Computed values

formula, case, theory, result
polar orthorhombic (Pca21) HfO2 with Y on 6.25% of the cation sites and compensating vacancies on 1.56% of the O sites, "clamped to the polar phase's (001) plane at +3% biaxial strain, in its own lowest orientation, one quasi-random Hf30Y2O63 cell", r2SCAN+rVV10, mean Bader charge of Y 2.25 e; mean Bader charge of Hf 2.73 e; mean Bader charge of O -1.37 e
Y-doped polar orthorhombic Hf₀.₇₅Zr₀.₂₅O₂ (Pca2₁) with Y on 12.5% of cation sites and charge-compensating vacancies on 3.12% of O sites, "cell and ions relaxed to zero stress, single Hf₂₁Zr₇Y₄O₆₂ SQS cell", r2SCAN+rVV10, mean Bader charge of Y 2.25 e; mean Bader charge of Hf 2.72 e; mean Bader charge of Zr 2.68 e; mean Bader charge of O -1.37 e
m-phase HfO₂ (P21/c) containing yttrium at 6.25% and molybdenum at 3.12% of all cations, "cell and ions relaxed to zero stress, single Hf₂₉Y₂MoO₆₄ SQS cell", r2SCAN+rVV10, mean Bader charge of Y 2.24 e; mean Bader charge of Hf 2.72 e; mean Bader charge of Mo 2.85 e; mean Bader charge of O -1.35 e
cation-codoped polar orthorhombic HfO₂ containing Y (12.5% of cation sites) and Mo (6.25% of cation sites), "cell and ions relaxed to zero stress, single Hf₂₆Y₄Mo₂O₆₄ SQS cell", r2SCAN+rVV10, mean Bader charge of Y 2.25 e; mean Bader charge of Hf 2.73 e; mean Bader charge of Mo 2.84 e; mean Bader charge of O -1.34 e
"Y/H co-substituted polar orthorhombic ZrO₂, Y at 3.12% of the cation sublattice and H at 1.56% of the anion sublattice", "cell and ions relaxed to zero stress, single Zr₃₁YO₆₃H SQS cell", r2SCAN+rVV10, mean Bader charge of Y 2.23 e; mean Bader charge of Zr 2.69 e; mean Bader charge of O -1.35 e; mean Bader charge of H -0.65 e
m-phase HfO₂ (P21/c) containing yttrium at 6.25% and tungsten at 3.12% of all cations, "cell and ions relaxed to zero stress, single Hf₂₉Y₂WO₆₄ SQS cell", r2SCAN+rVV10, mean Bader charge of Y 2.24 e; mean Bader charge of Hf 2.72 e; mean Bader charge of W 3.13 e; mean Bader charge of O -1.35 e